DFT results

r²SCAN+rVV10 run on bare TiN(100) slab, reaction MoCl5 → MoCl4* + Cl* at a full inhibitor layer of CF3C2H4SH (bound by CF3C2H4SH → C3H4SF3* + ½ H2; 5.6 per nm²), less one molecule per cell,, 1.78 nm² surface unit cell finished: length of the reacting Mo–Cl bond in the transition-state structure = 2.82 Å, length of the reacting Cl–Ti bond in the transition-state structure = 3.10 Å